Calculated properties

Within r2SCAN+rVV10, polar orthorhombic (Pca2_1) Hf$_{0.5}$Zr$_{0.5}$O$_{2}$, Y on 6.25% of cation sites, Ga on 6.25% of cation sites, compensating O vacancies on 3.12% of O sites (zero stress, single Hf$_{14}$Zr$_{14}$Y$_{2}$Ga$_{2}$O$_{62}$ SQS, single domain, axis 1 ∥ long axis, axis 3 ∥ P (fluorite reference)) (remark: not checked against measurements) is found to have an elastic constant C$_{44}$ of 75 GPa, an elastic constant C$_{55}$ of 64 GPa and an elastic constant C$_{66}$ of 99 GPa. one Cr atom on free-standing pristine monolayer 1H-WSe2 was studied in RPBE on r2SCAN+rVV10 geometries (remark: not checked against measurements; assumes that the spin changes freely), where its through-sheet diffusion barrier from where the atom lands equals 2.28 eV. dissociative electron ionisation of an isolated BHF$_{2}$ molecule into BHF⁺, atomic fluorine and 2 outgoing electrons was studied in CCSD(T)//ωB97X-D3(BJ) (remark: not checked against measurements), where its 0 K thermochemical threshold energy equals 15.32 eV. Within r2SCAN+rVV10, the etch step (*O)2SiF2 + HCl(g) → (*O)SiClF2 + *OH (HCl breaking the Si-O back bond) on α-quartz SiO2(0001) with 9.7 F per nm² (1.44 nm² cell) is found to have a Si–Cl distance of the newly created bond at the product geometry of 1.99 angstrom and an O–H distance of the newly created bond at the product geometry of 0.96 angstrom. Within HSE, polar orthorhombic (Pca21) ZrO$_{2}$ with N on 6.25% of the anion sites and compensating vacancies on 3.12% of the O sites (Zr$_{32}$O$_{58}$N$_{4}$ supercell, cell shape and volume relaxed to zero stress) (remark: not checked against measurements; the polar phase is strongly distorted; a more distorted form of the stress-free polar phase is lower) is found to have a ⟨ε$_{∞}$⟩ of 4.86. A surface Ru atom (bonded to 9 Ru, and to C and Ni of the adsorbate; 0.1 Å above the adsorbate-free surface's top heavy atom; one of 2 alike) beside the adsorbed product of the step Ni(CO)4 → Ni(CO)3* + CO* on pristine ruthenium (0001) substrate (adsorption density 0.99 nm⁻²) was studied in r2SCAN+rVV10 (remark: the product may have lower forms), where its shortest Ru-Ru bond distance equals 2.67 angstrom, its longest Ru–Ru bond length equals 2.81 angstrom, its d(Ru–C_ads) equals 1.91 angstrom and its d(Ru–Ni_ads) equals 2.56 angstrom. Within GGA-PBEsol, a coherent epitaxial Ti film on Mg(0001) (remark: the same calculation in r2SCAN+rVV10 missed its lab check on wetting; a layer relaxed to another structure in this method) is found to have a differential formation energy per atom of monolayer 3 (reference: unstrained bulk metal) of 0.29 eV. gaseous Ga(OiPr)⁺ (doublet, cation of: isopropoxogallium) was studied in ωB97X-D3(BJ), where its Hirshfeld atomic charge of Ga equals 0.81 e, its Hirshfeld charge of the isopropoxy group equals 0.19 e, its Hirshfeld spin population on the Ga atom equals 0.48 and its spin population on the O-i-Pr fragment from Hirshfeld analysis equals 0.52. thermal ALD of Rh on Rh(211) from [RhCl(PF3)2]2, then H2 (doses: 10 Pa for 2 s then 100 Pa for 10 s, with 5 s purges) was studied in a mean-field microkinetic model on RPBE//rev-vdW-DF2 (worse than guessing on published processes) (remark: this model missed its lab check; every site acts as a step edge in the model; self-limited growth), where its net Rh deposition per ALD cycle at 100 °C equals 6.3 atoms/nm², its net Rh deposition per ALD cycle at 200 °C equals 7.9 atoms/nm² and its net Rh deposition per ALD cycle at 300 °C equals 10 atoms/nm². Within DFT-LDA, perovskite-phase CaTiO$_{3}$ with Nb occupying 1 of the Ti sites and N occupying 1 of the O sites in 8 formula units (most favorable arrangement found, cell and ions relaxed, space group P1, referred to pseudo-cubic axes a ≤ b ≤ c) (remark: the same calculation in PBEsol on the r2SCAN+rVV10 structure missed its lab check) is found to have a high-frequency dielectric constant along a of 6.29, a clamped-ion permittivity along the b axis of 6.32 and an ε$_{∞}$ (E ∥ c) of 6.75. Within r2SCAN-D4//ωB97X-D3(BJ), the gas-phase dissociation Sn(NMe2)2 → Sn(NMe2) + NMe2 (remark: not checked against measurements) is found to have a bond dissociation energy D_0 of 2.34 eV. Within PBEsol ΔSCF on r2SCAN+rVV10 geometries, a C atom (bonded to H, N and C; one of 2 alike) of intact adsorbed pyridine on amorphous InGaZnO4 with 6.9 OH per nm² (coverage 0.86 per nm²) (remark: its lab check passed, but had no case like this; one small patch, and a learned potential made the glass; the surface is metastable, as it has a lower form; a bond of the surface opens) is found to have a C 1s binding energy (referenced to the vacuum level of the adsorbate-free surface, calibrated to one measured line) of 290.91 eV. gaseous FeI(CO)3 (name: tricarbonyliodoiron) was studied in B2GP-PLYP-D3(BJ)//ωB97X-D3(BJ) (remark: not checked against measurements; a ground state's spin is unsure; spin-contaminated; probably a little low, as the bonds to iodine come out too short), where its vertical electron detachment energy of the anion equals 2.66 eV. Within ωB97M-V//PBE0-D3(BJ), the gas-phase reaction HfCp(NEt2)3 → HfCp(NEt2)2 + NEt2 (remark: not checked against measurements) is found to have a BDE at 298 K of 372.7 kJ/mol, a Δ$_{r}$G (298 K, 1 bar) of 306 kJ/mol, a Δ$_{r}$G (500 K, 1 bar) of 261 kJ/mol and a Δ$_{r}$G (700 K, 1 bar) of 217 kJ/mol. Within HSE06 on r2SCAN geometries, an O atom (bonded to 1 In and 2 Ga; 2.83 Å from the defect) at an O vacancy holding one H (charge +1; as H on metal; the missing O was bonded to 3 Ga; nearest metals Ga at 1.8 Å, Ga at 2.2 Å, Ga at 2.3 Å, Ga at 2.8 Å and Ga at 3.4 Å) in a-InGaO (In:Ga = 1:5) (remark: such values missed their lab check; a learned potential made the glass; the sign means little, as η is near 1) is found to have an electric quadrupole coupling constant C_Q of the O-17 nucleus of 5.92 MHz. thermal ALD of RuSi on Ru/Si-terminated CsCl-type RuSi(110) from Ru(chd)(CO)3, then SiCl4, then H2 (doses: 10 Pa for 2 s then 100 Pa for 10 s then 100 Pa for 10 s, with 5 s purges, chd: 1,3-cyclohexadiene) was studied in a mean-field microkinetic model on r2SCAN+rVV10//rev-vdW-DF2 (worse than guessing on published processes) (remark: this model missed its lab check; growth from the precursor alone may be false; the model has no sink for the precursor's carbon, so any that stays limits growth; some by-products' volatility is assumed; self-limited growth, off the film's composition), where its net Ru deposition per ALD cycle at 400 °C equals 0.76 atoms/nm² and its net Si deposition per ALD cycle at 400 °C equals 1.1 atoms/nm². Within r²SCAN, interstitial C next to interstitial C in 4H-SiC [P63mc] (4H polytype, charge +2, Cs symmetry, local vibrational mode: the 4th highest of 4, in a phonon gap) is found to have an E$_{kin}$(atom)/E$_{kin}$(mode) for one C at 1.36 Å from the defect C of 0.38, a fraction of the mode's kinetic energy on a Si atom 1.83 Å from the defect's C atom of 0.12, a mode kinetic energy fraction on one of the two defect C atoms of 0.11 and an E$_{kin}$(atom)/E$_{kin}$(mode) for one C at 1.41 Å from the defect C of 0.08. The reaction [O]* + Hf(NMe2)4 → NMe2* + [O]Hf(NMe2)3 (Hf(NMe2)4 = tetrakis(dimethylamido)hafnium) at a full inhibitor layer of butanoic acid (bound by nPrCOOH → C4H7O* + O* + ½ H2; 4.0 per nm²) on clean (110) surface of tungsten (10 Pa gas pressure, 1.48 nm² cell) was studied in transition-state theory on rev-vdW-DF2//r2SCAN+rVV10 (remark: not checked against measurements; an upper limit; from a constrained structure, not a true saddle; the final products' energy is unknown; the true top may be higher; with estimated vibrations), where its log10(r$_{net}$ / s⁻¹) per site at 150 °C, competing reactions neglected equals -23.1, its log10(r$_{net}$ / s⁻¹) per site at 250 °C, competing reactions neglected equals -20.0 and its log10(r$_{net}$ / s⁻¹) per site at 350 °C, competing reactions neglected equals -17.8. Within PBE0-D3(BJ)//ωB97X-D3(BJ), the gas-phase dissociative electron attachment e⁻ + ZrF(OH) → ZrF + OH⁻ (remark: not checked against measurements; a ground state's spin is unsure) is found to have a 0 K thermochemical threshold energy of 4.03 eV. Within LAK on r2SCAN geometries, an In atom (bonded to 5 O; 3.54 Å from the defect) at an O vacancy holding two H (charge +2; as one H on metal and a hydroxyl; the missing O was bonded to 1 In, 1 Ga and 2 Zn; nearest metals Zn at 1.8 Å, Zn at 2.0 Å, Ga at 2.2 Å, In at 2.9 Å and Zn at 3.3 Å) in amorphous In-Ga-Zn oxide (In:Ga:Zn = 2:1:2) (remark: such values missed their lab check, which had only other elements; a learned potential made the glass) is found to have a quadrupole coupling constant C_Q of ¹¹⁵In of 176 MHz. interstitial O near the interface of amorphous Al2O3 on amorphous InGa3Zn2O8 (0.9 Å into the amorphous InGa3Zn2O8 from interface 2, bonded to 1 Al + 1 In + 1 O at charge +2, bonded to 1 Ga + 1 In + 1 Zn at charge -2) was studied in HISS (remark: one site in one model; a metastable level in HSE06; not converged with the cell's size; the same calculation in HSE06 missed its lab check), where its ε(+2/+1) − E$_{VBM}$, a-InGa$_{3}$Zn$_{2}$O$_{8}$ equals 1.56 eV. Within r2SCAN-D4//ωB97X-D3(BJ), the gas-phase dissociative electron attachment e⁻ + InCl(AsH3) → In(AsH3) + Cl⁻ (remark: not checked against measurements) is found to have a 0 K thermochemical threshold energy of 0.90 eV. Within ωB97M-V with measured sublimation enthalpies and rev-vdW-DF2's formation energy of the solid, the reaction 6 Al(N(CH3)2)3(g) + 1/2 [ScBr3]2(g) → Al3Sc(s) + 3 AlBr(g) + 18 CH3NCH2(g) + 9 H2(g) (remark: this method missed its lab check) is found to have a reaction enthalpy at 298 K of 29.66 eV. The (111) surface of NbC [Fm-3m] (15.5 Å slab, with a stepped cut in a cell of 6.34 × 6.34 Å at 60°, on one of the slab's two faces, for the Nb atom 2.11 Å below the outermost atom) was studied in r²SCAN, where its Bader charge equals 1.91 e and its minimum Nb-C distance equals 2.249 angstrom.